Simulation summary

[r²SCAN] AlBaGaSe4 (P4/nbm, #125), +0.75% biaxial strain parallel to (001): frequency of the lowest Γ-point optical mode (negative values denote imaginary frequencies) = 35.00 cm^-1
[LDA] NbPt4 (I4/m, #87): D(E) averaged from about 0.2 eV below to about 0.2 eV above EF = 0.978 states/eV per atom
[GGA-PBEsol] AsCuNa5Sb (R3m, #160): bulk modulus B = 26 GPa
[TPSS] Al4CoCuIr2 (C222, #21): D(E) averaged from about 0.2 eV below to about 0.2 eV above EF = 0.507 states/eV per atom, spin polarisation of the electronic states near the Fermi level = -56.66 %, maximum atom-resolved spin moment = 1.148 μB
[HSE06] AgLaPt2Zn (F222, #22): computed energy band gap = 0.00 eV
[GGA-PBEsol] indium(I) chloride (InCl) (Cmcm, #63), (001) in-plane biaxial strain of +1.5%, no out-of-plane cell relaxation: energy relative to the unstrained structure = 1.545 meV atom⁻¹, mean in-plane stress σ∥ (positive = tensile) = 0.567 GPa
[r²SCAN] P2Sc3Se (Immm, #71): V/N = 19.3 Å^3/atom
[r²SCAN] Cu2InPt (I-4m2, #119): computed energy band gap = 0.00 eV
[MACE-MPA-0 (machine-learned potential)] TaMoIr2 (I-4m2): ΔHf = -0.33 eV atom⁻¹
[MACE-MPA-0 (machine-learned potential)] orthorhombic ZnSiN2 (Pna21), -0.5% biaxial strain in the (001) plane: energy relative to the unstrained structure = 0.736 meV atom⁻¹, mean in-plane stress σ∥ (positive = tensile) = -2.236 GPa
[PET-MAD-S 1.6 (machine-learned potential)] Al4Ru3Zn (Pmmm, #47): frequency of the lowest Γ-point optical mode (negative values denote imaginary frequencies) = 111.5 cm^-1
[GGA-PBEsol] BaIn2SeTe3 (C2, #5): bulk modulus B = 25 GPa
[WC] Ag2CaGe2 (I4/mmm, #139), +2% [110] uniaxial strain: frequency of the lowest Γ-point optical mode (negative values denote imaginary frequencies) = 52.45 cm^-1
[r²SCAN] La4O4STe (Cmmm, #65), +1.6% biaxial strain parallel to (100): frequency of the lowest Γ-point optical mode (negative values denote imaginary frequencies) = 40.81 cm^-1, mean electronic dielectric constant ε∞ = 5.609, n∞ (orientational average) = 2.368
[BLYP] BaFeLa2 (R3m, #160) (remark: doubtful: it includes the strain energy of another functional's geometry): ΔHf = 0.10 eV atom⁻¹
[PET-OMat-S (machine-learned potential)] LaIrGe2Sn (I4mm): frequency of the lowest Γ-point optical mode (negative values denote imaginary frequencies) = 63.62 cm^-1
[PET-OMat-S (machine-learned potential)] InN6Sc2Y3 (P3m1, #156): bulk modulus B = 163 GPa
[PET-OMat-S (machine-learned potential)] V4Fe3W (Im-3m): transverse sound velocity vt of the polycrystalline aggregate = 3.182 km/s, Debye temperature (elastic) = 453.8 K
[r²SCAN+SOC] SrLaAg2P2 (P-3m1): D(E) averaged from about 0.2 eV below to about 0.2 eV above EF = 0.341 states/eV per atom
[GGA-PBEsol] ordered Ba0.5Sr0.5Zn2 (P6/mmm, #191): electrical resistivity at 300 K = 45.4 uOhm cm
[r²SCAN] Hf2Rh3Y (P4/mmm, #123): V/N = 18.3 Å^3/atom
[MACE-MPA-0 (machine-learned potential)] N2RuSr2 (I4/mmm, #139): ΔHf = -0.50 eV atom⁻¹
[LDA] HgPbSeTe (P-6m2, #187), at the lattice parameters of SnHgSeTe: D(E) averaged from about 0.2 eV below to about 0.2 eV above EF = 0.202 states/eV per atom
[MS2] C3MoSi2 (P3m1, #156): D(E) averaged from about 0.2 eV below to about 0.2 eV above EF = 0.225 states/eV per atom